DFT results

At the MS1 level, substitutional mercury on the gold site in L12-ordered Au3Cu (dopant: Hg, 16.7%) shows an average DOS within approximately ±0.4 eV of the Fermi level of 0.283 states/eV per atom. At the BEEF-vdW level, V3O7 (#59) shows a maximum local spin moment of 0.507 μ_B. At the PBEsol level, Ni4InSn6(0 0 1) (#121) (film 4.7 angstroms in thickness) shows an average DOS within approximately ±0.2 eV of the Fermi level of 0.639 states/eV per atom. According to r2SCAN, substitutional iron on the cobalt site (site 2 of 2) in Co4Pt5Cu (#123) (dopant: Fe, 12.5%) has a lattice constant a of 2.698 Å, a c of 18.45 Å, an average bond length at the dopant site (12 nearest neighbors) of 2.671 Å and a relative change in mean atomic volume of 0.479 %.